First-principles data

| Compound | Space group | System | Method | Remark | Substitution energy [eV] |
|---|---|---|---|---|---|
| Pt<sub>4</sub>ScMgSi<sub>2</sub> | Amm2, no. 38 | Pd substituting for Pt (PdPt) (site 2 of 2), substituted fraction x = 1/12 | DFT (PBEsol) | - | 0.21 |
| Sn<sub>2</sub>Cd<sub>3</sub>MgO<sub>8</sub> | Imm2, no. 44 | Sb substituting for Sn (SbSn), substituted fraction x = 1/4 | OFR2 | doubtful: it includes the strain energy of another functional's geometry | 1.26 |